DFT results

We ran r2SCAN+rVV10 on KNbS4 (space group C2/c) and found that its ΔHf is -1.04 eV per atom.